amorphous SiO<sub>2</sub> slab bearing 4.1 OH per square nanometer of surface, band of the O-H stretch of hydrogen-bonded OH bonded to Si (one mode per cell) at the reacting site after the step O-H* + O-HfCl3* → (O)2HfCl2* + HCl (earlier: HfCl4 binds at O-H and loses Cl as HCl), cell area 1.5 nm²
functional: r²SCAN+rVV10
remark: not checked against measurements; one small patch, and a learned potential made the glass; the product may have lower forms
infrared intensity per cell for polarization perpendicular to the surface: 0.8 km/mol

otherwise H-covered Si(001)-2×1, band of the Ge-H stretch of GeH2 bonded to two Si (the lower in wavenumber of 2 such; one mode per cell) at the reacting site before the step Cl* + H* → HCl(g) (with one atom from each of two neighbouring top atoms that aren't dimerised (SiH-Cl and GeH-H); each site atom also has an outer H), 2.4 nm² cell
functional: rev-vdW-DF2
remark: not checked against measurements
infrared intensity per cell for polarization perpendicular to the surface: 4.9 km/mol